Calculated properties

r²SCAN+rVV10 gives the etch step (*CH2)(*O)2SiF + HCl(g) → (*CH2)(*O)SiClF + *OH (HCl breaking the Si-O back bond; CH2 in place of one of the site's O neighbours) on α-cristobalite SiO2(101) with 4.9 single silanols per nm² (1.63 nm² cell) (remark: this method missed its lab check on barriers) an energy barrier from the adsorbed reactants to the transition state of 1.49 eV, a barrier height relative to the separated reactants of 1.13 eV and an E_a,rev of 0.36 eV.
HSE06-D3(BJ)//r²SCAN+rVV10 with a CCSD(T) cluster correction gives the etch step (*Si)2(*SiCl)SiCl + HF(g) → (*Si)2(*SiCl)SiF + HCl(g) (HF replacing Cl) on Si(100)-(2×1), with one Cl on each dimer atom (1.18 nm² cell) (remark: r2SCAN+rVV10 missed its lab check on barriers) an energy barrier from the adsorbed reactants to the transition state of 1.38 eV, a barrier height relative to the separated reactants of 1.27 eV and an E(TS) − E(adsorbed products) of 1.55 eV.